Formula  Space group  Case  Method  Remark  Result
adsorbed C6H6 on Ir(211)  -  -  detailed balance with unit sticking on rev-vdW-DF2  this method missed its lab check on binding energies  log10 of the desorption rate constant in s⁻¹ at 200 °C -10.5; log10 of the desorption rate constant in s⁻¹ at 300 °C -5.6; log10 of the desorption rate constant in s⁻¹ at 400 °C -2.2
alpha-quartz silica  P3221  nitrogen-on-oxygen substitution paired with interstitial hydrogen (N_{O}–H_{i}), q = +1, S = 1/2, approximately C1 symmetry  HSE06  -  total net spin on hydrogen atoms 0.05 electrons; total net spin on nitrogen atoms 0.82 electrons; total net spin on oxygen atoms 0.14 electrons; total net spin on silicon atoms -0.01 electrons
gas-phase ion-pair formation e⁻ + CoMe2 → CoMe⁺ + CH3⁻ + e⁻  -  -  B2GP-PLYP-D3(BJ)//ωB97X-D3(BJ)  not checked against measurements  thermochemical threshold at 0 K 9.64 eV
second intermediate in the aqueous cleavage of the Si-Ge bond of Si(GeH3)(OH)2-GeH3 (a cluster model of SiGe) by two HF  -  3 further explicit waters, etchant at 1 mol/L, its parts already together, associative path; at this point: with the bond broken and a new group on the center  B3LYP-D4/C-PCM  -  length of the Si–Ge bond to the leaving group 4.220 Å; length of the new Si-F bond 1.623 Å; bond angle between the newly attached and departing groups 134 degrees
the gas-phase dissociation NMe2Pr → nPr + NMe2  -  parent molecule: N,N-dimethylpropylamine  B2GP-PLYP-D3(BJ)//ωB97X-D3(BJ)  not checked against measurements  BDE at 0 K 3.20 eV
Σ9 (221)[1-10] symmetric tilt grain boundary in bcc Mo  -  -  PBEsol  not checked against measurements  W_sep 4.64 J/m^2
carbon  Fd-3m  aluminum substitutional (Al_{C}), total magnetization (μB): 1 for q = 0, 0 for q = -1  DD-r2SCAN  -  acceptor ionization energy (0/-1) 1.01 eV; charge-state transition level (0/-1) under the CBM 4.57 eV
the gas-phase reaction MoOF4 + SiH(OSiH3)3 → Mo(Si(OSiH3)3)(OH)F4  -  second reactant: a molecular model of a hydride; surface modeled: silica  transition-state theory with Eckart tunneling on PW6B95-D3(BJ)//ωB97X-D3(BJ)  not checked against measurements  log10 rate constant (cm3 molecule-1 s-1, 100 °C, high-P limit) -43.7; log10 rate constant (cm3 molecule-1 s-1, 200 °C, high-P limit) -37.8; log10 rate constant (cm3 molecule-1 s-1, 300 °C, high-P limit) -33.8; log10 rate constant (cm3 molecule-1 s-1, 400 °C, high-P limit) -31.0
gas-phase reaction WOBr4 → WBr4 + O  -  -  a collision-limit estimate on ωB97M-V//PBE0-D3(BJ)  not checked against measurements; unsure, as CCSD(T) disagrees  upper limit of log10 k∞ (k∞ in s⁻¹) at 200 °C -42.0; upper limit of log10 k∞ (k∞ in s⁻¹) at 300 °C -31.7; upper limit of log10 k∞ (k∞ in s⁻¹) at 400 °C -24.5
gas-phase reaction Hf(MeCp)2(CH3)2 + Si(OH)(NH2)3 → Hf(OSi(NH2)3)(MeCp)(CH3)2 + MeCpH  -  second reactant: a molecular model of a silanol on nitride; surface modeled: silicon nitride; MeCpH: 1-methylcyclopentadiene  r2SCAN-D4//ωB97X-D3(BJ)  not checked against measurements  heat of reaction ΔH at 298 K -13.4 kJ mol⁻¹
amorphous InGaZnO4  -  O atom (bonded to 1 In, 1 Ga and 1 Zn; 3.73 Å from the defect) at an O vacancy (charge 0; the missing O was bonded to 1 In and 3 Zn; nearest metals In at 1.5 Å, Zn at 2.0 Å, Zn at 2.1 Å, Zn at 2.2 Å and Ga at 3.9 Å)  r2SCAN  not checked against measurements; a learned potential made the glass; with the core hole its sign may differ  initial-state ΔBE(O 1s) vs. the O mean in the defect-free film 0.15 eV; initial-state O 1s core-level binding energy shift relative to the same atom in the defect-free structure 0.14 eV
a-Si3N4 with 4.3 NH2 sites and 4.3 NH sites per nm² of surface  -  Cl atom (bonded to Si; Cl-Si 2.20 Å; one of 2 alike) of intact adsorbed Si2Cl6, coverage 0.86 × 10¹⁴ cm⁻²  PBEsol ΔSCF on r2SCAN+rVV10 geometries  its lab check passed, but had no case like this; one small patch, and a learned potential made the glass; the surface is metastable, as it has a lower form  Cl 2p3/2 binding energy (referenced to the vacuum level of the adsorbate-free surface, calibrated to one measured line) 202.61 eV
the reaction Ru(dmpd)2* + H* → Ru(dmpd)* + Hdmpd* on Ru(0001) precovered with 10.1 H per nm²  -  1.59 nm² cell, Hdmpd: 2,4-dimethyl-1,3-pentadiene, dmpd: 2,4-dimethylpentadienyl  harmonic transition-state theory on rev-vdW-DF2  this method missed its lab check on clean surfaces' barriers; the search may have missed a lower arrangement of the layer; the path may rise further; the barrier may be too low, as DFT didn't follow the whole path; a lower path may have been missed; only an estimate, as no saddle converged; may be too fast, as any rise to the separated fragments isn't counted  log10 k_fwd (s⁻¹ per site, unit coverages) at 200 °C -0.6; log10 k_fwd (s⁻¹ per site, unit coverages) at 300 °C 1.9; log10 k_fwd (s⁻¹ per site, unit coverages) at 400 °C 3.8
the gas-phase ion-pair formation e⁻ + MoF5(SMe) → MoF4(SMe)⁺ + F⁻ + e⁻  -  -  r2SCAN-D4//ωB97X-D3(BJ)  not checked against measurements  thermochemical threshold at 0 K 9.15 eV
oxidation of the Ge–H bond in the SiGe cluster model Ge(SiH3)F2–H by H2O2 in aqueous solution  -  3 additional explicit water molecules, 1 M etchant, stepwise oxidation  PBE0-D3(BJ)/SMD//B3LYP-D4  this method missed its lab check; ωB97M-V's barriers for Ge and SiGe are far above those from measured etch rates  activation free energy at 25 °C (largest rise from the reactants or any earlier minimum) 117.4 kJ mol⁻¹; lg(k/s⁻¹) per bond from Eyring theory at 25 °C and c(etchant) = 1 mol/L -7.8
gaseous VCl4  -  name: vanadium tetrachloride  binary-encounter-Bethe (BEB) theory on Hartree-Fock orbitals with an ωB97M-V threshold  not checked against measurements; its ionization threshold is unsure; Hartree-Fock's electronic state may differ from DFT's  total electron-impact ionization cross section at 70 eV 15.5 Å²; total electron-impact ionization cross section at 100 eV 14.9 Å²; total electron-impact ionization cross section at 200 eV 11.7 Å²; total electron-impact ionization cross section at 500 eV 6.83 Å²; total electron-impact ionization cross section at 1000 eV 4.13 Å²
Cd1 Pt1  P4/mmm  -  r2SCAN with spin–orbit coupling  not checked against measurements  total EPC strength λ 0.170; electron–phonon transport coupling parameter λtr for current along a 0.187; c-axis transport electron–phonon coupling constant 0.168; logarithmically averaged phonon energy ħω_log 9.49 meV
gaseous Ru(acac)⁺  -  triplet, cation of: (acetylacetonato)ruthenium  ωB97M-V//ωB97X-D3(BJ)  the singlet is spin-contaminated, so the true gap is probably about twice this  singlet–triplet splitting ΔEST (singlet minus triplet, no ZPE) 0.36 eV
zirconium dioxide  P42/nmc  nickel-on-zirconium substitution (Ni_{Zr})  HSE06  this method missed its lab check on levels  zero-phonon line for electron capture in charge state -1 3.81 eV; structural relaxation energy after a defect of charge -1 captures an electron 1.22 eV; average phonon energy for electron capture in charge state -1 62 meV; lower-bound estimate of the Huang–Rhys parameter S for electron trapping in charge state -1 19.7; classical CC-diagram barrier to nonradiative electron trapping by a defect of charge -1 1.37 eV; peak emission energy Eem for electron capture at charge -1 (if radiative) 2.59 eV
magnesium oxide  Fm-3m  cobalt-on-magnesium substitution (Co_{Mg}), charge state 0, 3 unpaired spins, defect concentration 1e20 cm⁻³  r2SCAN + T-matrix and Boltzmann transport  this method missed its lab check; leaves out scattering by the defect's spin or reorientation  lattice thermal conductivity κL at room temperature in the mass-only approximation for defect scattering 46.5 W/m·K; lattice thermal conductivity at room temperature with defect scattering from force-constant changes only 52.7 W/m·K
wurtzite AlN with Zn on 6.25% of the cation sites and compensating vacancies on 2.08% of the N sites  -  stress-free, one quasi-random Al45Zn3N47 cell, single domain  r2SCAN+rVV10  this method missed its lab check  d33 piezoelectric coefficient 5.8 pm/V; d31 piezoelectric coefficient -2.3 pm/V; d15 piezoelectric coefficient -2.9 pm/V; d33,f (clamped film, along c) 4.45 pm/V
amorphous indium gallium zinc oxide with an atomic ratio of In:Ga:Zn = 1:1:4  -  O atom (bonded to 2 In and 2 Zn; 3.62 Å from the defect) at interstitial H (charge -1; as a hydroxyl; nearest metals Ga at 2.5 Å, Zn at 2.6 Å, Zn at 2.6 Å, In at 2.6 Å and Zn at 2.7 Å)  LAK on r2SCAN geometries  such values missed their lab check; a learned potential made the glass; it may ionize in a larger cell; metals trap two of the electrons, and in HSE06 such forms are almost never as stable as charge +1  ¹⁷O QCC (C_Q) 1.61 MHz
amorphous In-Ga-Zn oxide (In:Ga:Zn = 2:2:1)  -  O atom (bonded to 1 In and 2 Ga at 1.85 to 2.14 Å), defect-free, quenched sample 8  HSE06 on r2SCAN geometries  such values missed their lab check; a learned potential made the glass  ¹⁷O QCC (C_Q) 5.45 MHz
disordered RuO2 layer on Ru(0001), with 3.8 OH per nm² (a model of ruthenium's native oxide)  -  reaction BuSH → SBu* + H* (by S-H scission; BuSH = butanethiol), 1.57 nm² cell  r2SCAN+rVV10  one patch of a glass that a learned potential made  dTS(H–O) of the bond formed in the reaction 1.44 Å; dTS(S–H) of the bond cleaved in the reaction 1.46 Å; lower bound on the saddle-point imaginary frequency 475 cm^-1